First-principles data

We ran SG4 on the (100) facet of Au$_2$Zn$_2$In intermetallic in No. 127 (d$_{slab}$ = 7.8 Å) and found that its work function Φ is 4.37 eV.

When a neutral Li vacancy (V_Li) (site 1 of 2) in Li2AgInCl6 in No. 146 (30-atom host supercell) is calculated with DFT-r2SCAN, the mean radial displacement of the defect's first coordination shell (positive outward) is 0.090 Å and the maximum atomic displacement in the host lattice is 2.132 Å.

We ran HISS on a two-dimensional structure of lithium thallium chloride (LiTlCl$_4$) in No. 12 (3-layer stack) and found that its E$_{vac}$ − E$_{VBM}$ is 9.41 eV.

We ran DFT-r2SCAN on Mo$_\text{Mn}$ (next to 4 Co and 4 Mn) in Mn$_2$CoSn intermetallic in No. 216 (1 of 16 replaced) and found that its DOS within ~0.4 eV of E$_F$ is 0.780 states/eV per atom, its spin polarization near the Fermi level is -42.55 %, its net magnetic moment of the simulation cell (spin only) is 61.56 Bohr magnetons and its largest atomic spin magnetic moment is 3.600 Bohr magnetons.

When the (110) facet of HfZrBi intermetallic in No. 107 (d$_{slab}$ = 10.6 Å) is calculated with DFT-r2SCAN, the DOS within ~0.2 eV of E$_F$ is 1.062 states/eV per atom.

We ran PBEsol+DMFT on neutral Fe$_\text{Zn}$ in lanthanum iron zinc oxide (La$_2$FeZnO$_6$) in No. 148 (calculated in a cell of 40 atoms) and found that its maximum PM-phase persistent d-shell moment is 4.502 Bohr magnetons and its max. d-shell μ$_{inst}$ is 4.549 Bohr magnetons.

When V$_4$Cr$_5$ intermetallic in No. 139 is calculated with mBEEF, the DOS within ~0.2 eV of E$_F$ is 0.721 states/eV per atom.

When a neutral Hf-on-Ta antisite in HfZrTa4 in F-43m (24-atom cell) is calculated with TPSS, the DOS within ~0.4 eV of E$_F$ is 1.808 states/eV per atom.